Simulation summary

rhombohedral Ba$_{11}$Fe$_6$O$_8$(AsO$_3$)$_2$(AsO$_4$)$_6$ (R$\bar{3}$m) by r2SCAN+U => density 4.79 g/cm³, energy above competing phases 107 meV/atom